DFT results

* MnZnSe2 [P-4m2]: optB86b-vdW (remark: not the ground state) net magnetic moment 1.3 μB/atom
* MoWO4 [P4/mmm]: HISS net magnetic moment 0.7 μB/atom
* CoNiZnSn [F-43m]: LDA net magnetic moment 0.0 μB/atom
* Mn2As [P4/nmm], +3% uniaxial strain parallel to [100]: r2SCAN net magnetic moment 2.5 μB/atom